{"compound": "a-SiOₓ (x = 1.75, Si₄₀O₇₀ model)", "system": "reaction Si-Si + HBr → Si-Br + H-Si of one molecule with one Si-Si bond, at one 2.32 Å bond picked for a low transition state, with the attacked Si bonded to 3 O and 1 Si, and the leaving Si to 3 O and 1 Si at angles of 104°, 114° and 115° to the bond, at the transition state", "method": "r²SCAN+rVV10", "remark": "the glass is a bond-switching model; other bonds change too", "Bader charge on Si at the site of attack [e]": 3.06, "QTAIM charge of the leaving Si atom [e]": 2.92, "net atomic charge of the molecule's Br from Bader analysis [e]": -0.48, "Bader charge q(H) of the transferred atom [e]": -0.62}
{"compound": "borophosphosilicate glass with a 3:2:14 molar ratio of boron to phosphorus to silicon (model composition Si₂₈B₆P₄O₇₅)", "system": "reaction Si-O + H2S → Si-SH + H-O of one molecule with one Si-O bond, at one typical 1.62 Å bond of the attacked SiO4 unit, leaving O shared by 2 Si with a bond angle of 143°, transition-state values", "method": "r²SCAN+rVV10", "remark": "the glass is a bond-switching model", "Bader charge on Si at the site of attack [e]": 3.14, "QTAIM charge of the leaving O atom [e]": -1.50, "net atomic charge of the molecule's S from Bader analysis [e]": -0.57, "Bader charge q(H) of the transferred atom [e]": 0.63}
{"compound": "amorphous SiO₂ structure of typical density obtained via bond-switching moves", "system": "reaction Si-O + HCl → Si-Cl + H-O of one molecule with one Si-O bond, before reaction, molecule next to a 1.62 Å scissile bond chosen as representative, where the attacked silicon has 4 O ligands and the leaving oxygen binds 2 Si at 156° to the bond", "method": "r²SCAN+rVV10", "remark": "the glass is a bond-switching model", "Bader charge on Si at the site of attack [e]": 3.27, "QTAIM charge of the leaving O atom [e]": -1.63, "net atomic charge of the molecule's Cl from Bader analysis [e]": -0.33, "Bader charge q(H) of the transferred atom [e]": 0.32}
{"compound": "methyl-terminated OSG (SiCOH) with Me/Si ≈ 0.33 (Si₃₀C₁₀O₅₅H₃₀ cell)", "system": "reaction Si-O + H2S → Si-SH + H-O of one molecule with one Si-O bond, post-reaction structure for one scissile bond (1.63 Å, chosen for a low TS), attacked Si center bound to 4 O, leaving-group O to 2 Si at 126° to the scissile bond", "method": "r²SCAN+rVV10", "remark": "the glass is a bond-switching model", "Bader charge on Si at the site of attack [e]": 3.13, "QTAIM charge of the leaving O atom [e]": -1.47, "net atomic charge of the molecule's S from Bader analysis [e]": -0.64, "Bader charge q(H) of the transferred atom [e]": 0.65}